r2SCAN+rVV10 gives an unsupported 5-cation-layer (111) slab cleaved from ferroelectric o-ZrO2 (Pca21) (ε_biaxial = +3%, 1 OH⁻(ads) on P+ and 1 H⁺(ads) on P− per cell of area 49 Å², polar axis ∥ [001]) (remark: not checked against measurements) a percentage change from bulk in the separation of cation layers 1 and 2 (labelled from the positively polarised face) of -0.3 %, a percentage change from bulk in the separation of cation layers 2 and 3 (labelled from the positively polarised face) of -0.1 %, a percentage change from bulk in the separation of cation layers 3 and 4 (labelled from the positively polarised face) of 0.1 % and a percentage change from bulk in the separation of cation layers 4 and 5 (labelled from the positively polarised face) of -0.4 %.
r2SCAN+rVV10 predicts that a T-phase (P42/nmc) HfO2 (110) film with 6 layers of metal ions and vacuum on both sides (planes indexed using lattice constants 3.6, 3.6, 5.2 Å, after adsorption of 2 H2O on each face of the 26 Å² cell) (remark: not checked against measurements; it may have no barrier to the lower form; only metastable) has a cation interlayer relaxation Δd_1,2 vs. bulk (counted from the surface inward, top and bottom averaged) of 0.0 %, a cation interlayer relaxation Δd_2,3 vs. bulk (counted from the surface inward, top and bottom averaged) of -0.3 % and a cation interlayer relaxation Δd_3,4 vs. bulk (counted from the surface inward, top and bottom averaged) of 0.1 %.